Computed values

We ran r2SCAN+D3(BJ) on rhombohedral SnWS2Se2 in R3m, rhombohedral (at 4.5 GPa) and found that its volume change is -8.367 %.
When tetragonal CHN in I4mm, tetragonal (at 0.5 GPa) is calculated with HSE06+D3, the volume change is -6.630 %.
When In2B3N5 in I-4m2 (at 4 GPa) is calculated with r2SCAN, the volume change is -1.559 %.
When orthorhombic CO2 in Pbcn, orthorhombic (at 2 GPa) is calculated with HSE06+D3 (remark: doubtful: two programs disagree under rVV10), the volume change is -15.56 %.
When hexagonal calcium palladium oxide (CaPdO3) in P6_3/mmc, hexagonal (at 8 GPa) is calculated with HSE06, the volume change is -6.578 %.
When tetragonal Ti-Au-In compound Ti3Au2In in P4/mmm, tetragonal (at 4 GPa) is calculated with PBEsol, the volume change is -2.700 %.
We ran r2SCAN on tetragonal scandium aluminum nitride (Sc6AlN7) in I4/mmm, tetragonal (at 3 GPa) and found that its volume change is -1.349 %.
When tetragonal Zr-Ti-Co-Ag compound Zr5Ti3Co2Ag6 in I4mm, tetragonal (at 2.5 GPa) is calculated with PBEsol, the volume change is -1.940 %.
We ran HSE06 on Fr2NiH4 in I4/mmm (at 1.5 GPa) and found that its volume change is -9.615 %.
When Ti3MoCu3 in R3m (at 3 GPa) is calculated with r2SCAN, the volume change is -2.075 %.
When triclinic C6F8O4 in P-1, triclinic (at 3 GPa) is calculated with rVV10, the volume change is -13.32 %.
When trigonal Ti2S3Te in P3m1, trigonal (at 2 GPa) is calculated with r2SCAN+D3(BJ), the volume change is -4.756 %.
We ran PBEsol on trigonal Ti-W-Pt compound Ti2WPt3 in P3m1, trigonal (at 9 GPa) and found that its volume change is -3.559 %.
We ran PBEsol on TiPt2CoGe2 in P-6m2 (at 3 GPa) and found that its volume change is -1.548 %.
When rhombohedral scandium indium aluminum nitride (Sc3InAlN5) in R3m, rhombohedral (at 6 GPa) is calculated with r2SCAN, the volume change is -2.593 %.
When rhombohedral Ga3B4N4P3 in R3m, rhombohedral (at 1.5 GPa) is calculated with r2SCAN+rVV10, the volume change is -1.480 %.